Crystal  Theory  Remark  Result
film of zirconium silicate (110) on niobium (110)  r²SCAN+rVV10  this method missed its lab check  static permittivity of the film's bulk crystal along the normal 12.5; electronic permittivity of the film's bulk crystal along the normal 3.83
film of calcium fluoride (110) on body-centered cubic tungsten (110)  r²SCAN+rVV10  this method missed its lab check  static permittivity of the film along the normal 6.98
crystalline ScTiN₂/a-HfO₂, with 4.5 O/nm² at the interface  r2SCAN  a learned potential made the glass; this method failed its lab check  effective work function 5.061 eV
trititanium aluminide (10-10)/SrBi₂O₄ (100) Schottky contact  r²SCAN+rVV10 with HSE06 band edges  this method failed a lab check: a barrier's change between two metals on one substrate  electron barrier 0.73 eV; hole barrier 2.81 eV
interface of Al₀.₄₃₇₅Ga₀.₅₆₂₅N with In₀.₀₆₂₅Ga₀.₉₃₇₅N, coherently strained to (0001)-oriented GaN  HSE06 + spin-orbit coupling  this method failed a lab check: barrier for holes  hole barrier from the first layer into the second -0.373 eV
AgHf on amorphous HfO2  r2SCAN  a learned potential made the glass  work function of the parted electrode 3.661 eV; unrelaxed work of separation 2.353 J/m²
Imm2 Cu2SnTe3(010) on R-3m PtTe(0001)  r²SCAN+rVV10  -  work of separation 0.33 J/m²; shortest distance across 3.27 Å; contact potential -0.21 eV
film of magnesium hydroxide (0001) on cobalt disilicide (111)  r²SCAN+rVV10  this method missed its lab check  static permittivity of the film's bulk crystal along the normal 4.10; electronic permittivity of the film's bulk crystal along the normal 2.56
PbZr0.75Ti0.25O3/KTa0.25Sb0.75O3 on PbZr0.75Ti0.25O3(001)  a dielectric-dependent hybrid + spin-orbit coupling  -  hole barrier from the first layer into the second 1.287 eV; calculated first layer's gap 3.235 eV; calculated second layer's gap 2.300 eV
RhSi on InGaAs2(110)  r²SCAN with HSE06 band edges  this method failed a lab check: a barrier's change between two contacts on one III–V crystal; this method failed a lab check: a barrier's change between two nitrides or other such compounds on Si or Ge  electron barrier 0.06 eV; hole barrier 0.46 eV
interface between iron monostannide and zinc oxide (10-10)  r²SCAN with HSE06 band edges  this method failed its lab check  electron barrier 0.01 eV; hole barrier 2.49 eV
I4/mmm VNi3(101) on P21/c Sr2B2O5(001)  r²SCAN+rVV10  this method failed a lab check: work of separation  work of separation 1.65 J/m²
Pmc21 ScAlN2(100) [wurtzite (11-20)] on Cmc21 Ge2ON2(100)  r²SCAN+rVV10  -  work of separation 3.59 J/m²; shortest distance across 1.79 Å; interface dipole -2.71 eV
R-3c LaAlO3(01-12) on Fdd2 Ag2O3(010)  r²SCAN+rVV10  -  shortest distance across 2.02 Å
gold (001) on a scheelite-structured YLF (112) substrate  r²SCAN+rVV10  this method failed a lab check: a work of adhesion's change between two substrates  work of separation 0.42 J/m²; work of adhesion (at most twice the metal's surface energy) 0.42 J/m²; contact angle 134 degrees
interface between ditantalum boride and diamond (111)  r2SCAN  -  interface energy 3.35 J/m²